First-principles data

crystal  space group  system  functional  remark  result
NiO₂  P6₃mc, no. 186  +1.5% biaxial strain in the (0001) plane, other dimensions held  vdW-DF-cx  doubtful: it relaxed to a cell whose proportions differ from the given one's by over 8%  energy difference ΔE with respect to the unstrained lattice 6.189 meV per atom; mean in-plane stress σ_∥ (positive = tensile) 6.495 GPa
BeTe  F-43m, no. 216  +1% uniaxial strain along [001]  PET-MAD-S 1.6 (machine-learned potential)  -  energy difference ΔE with respect to the unstrained lattice 0.704 meV per atom; stress along the uniaxial loading direction (positive for tension) 0.849 GPa